First-principles data

HSE06 predicts that a neutral O vacancy in CdTi(BO3)2 [R-3] has a ΔM_tot per vacancy of 0.00 μB.
r2SCAN predicts that a neutral S-site vacancy (VS) in PbGeS2 [P2_1/c] has a ΔM_tot per vacancy of 0.00 μB.
r2SCAN predicts that a neutral Mg vacancy in MgZrO3 [R-3] has a ΔM_tot per vacancy of 0.00 μB.
r2SCAN predicts that a neutral Ge-site vacancy (VGe) in Ti4GeN3 [P6_3/mmc] has a ΔM_tot per vacancy of 0.00 μB.